Computed values

r2SCAN gives Sc5Ti3N8 in R-3m an elongation of the crystal's equilibrium form of 1, an ECS flatness of 1, a percentage area of the main crystallographic form in the equilibrium habit of 100 %, a weighted surface energy of the Wulff shape of 1.42 J/m^2, a formation energy E_f of 5 nm NPs of -1.952 eV/atom and a Wulff crystal sphericity of 0.81. r2SCAN predicts that Ta6C5(010) in Cmmm has a surface energy γ of 1.97 J/m^2. r2SCAN predicts that the (112) surface of BeGeP2 in I-42d (remark: may be polar) has a surface energy γ of 1.33 J/m^2. r²SCAN+rVV10 gives Cs4Bi2O5 in C2/m a calculated band gap of 2.88 eV. G0W0 with spin-orbit coupling gives LiBiSe2 in R-3m a calculated band gap of 0.96 eV. r2SCAN gives Nb11W2InSe2 in P4/mmm a crystallographic density Dx of 9.15 g/cc, an atomisation energy per atom of 6.09 eV/atom and an electronic DOS g(EF) of 0.82 per eV per atom. r2SCAN gives Mg2Ir in I4/mmm a magnetization M of 0.00 μ_B/atom. r2SCAN gives Sr3Ag2As3 in Immm a bulk elastic modulus of 50 GPa. r2SCAN predicts that Hf2Ta2GaC3 in R-3m has a cell volume per atom of 13.4 Å³ per atom. r2SCAN predicts that YFe5As in P4/nmm has an E_f of -0.33 eV/atom. r2SCAN predicts that Ba4Ti2Nb4O13 in I4/mmm (nonmagnetic calculation) has an E_f of -3.00 eV/atom. HSE06+D3 gives HgTe in P3221 a magnetization M of 0.00 μ_B/atom.